Calculated properties

Within HSE03, a (010)-oriented ScCoTiSi$_{2}$ surface (space group C2/m) (3.9 Å film) (remark: doubtful: it includes the strain energy of another functional's geometry) is found to have a surface energy of 2.25 J/m2.